Calculated properties

V2MnRu3(101) slab (P4/mmm, #123), 11.3 Å thick layer
functional: r2SCAN
remark: not the ground state
density of states within about 0.2 eV of the Fermi level: 0.611 states/eV per atom
spin polarisation near the Fermi level: 37.60 %
largest spin moment on one atom: 4.149 μB

beta-vanadium(V) oxide (P2_1/m, #11), substitutional lithium impurity at the vanadium site (Li_V) (4-fold site), sublattice concentration 1/8
functional: HSE06+D3(BJ)
calculated gap between filled and empty levels: 1.006 eV
net spin moment of the cell: 4 μB
largest spin moment on one atom: 1.227 μB

Cs2BaI4(010) slab (C2/m, #12), 5.1 Å thick layer
functional: PBEsol
ionization potential: 6.07 eV

LaCuSTe (P2_1/c, #14)
functional: PET-MAD-S 1.6+D3(BJ) (machine-learned potential)
shear modulus (Hill average): 32.71 GPa
Young's modulus (Hill average): 84.46 GPa
Poisson's ratio (Hill average): 0.291
longitudinal speed of sound in a polycrystal: 4.143 km/s
transverse speed of sound in a polycrystal: 2.249 km/s
elastic Debye temperature: 261.8 K